DFT results

polar orthorhombic HfO2 [Pca21], Y at the Hf position paired with Ta at the Hf position, charge-state-specific ground-state geometry
functional: HSE06
remark: not checked against measurements
relaxation volume (charge 0): 3.6 Å³
slope of the formation energy with tensile biaxial strain in the (001) plane (charge 0): -68 meV/%
slope of the formation energy with tensile strain under uniaxial stress along [100] (charge 0): -24 meV/%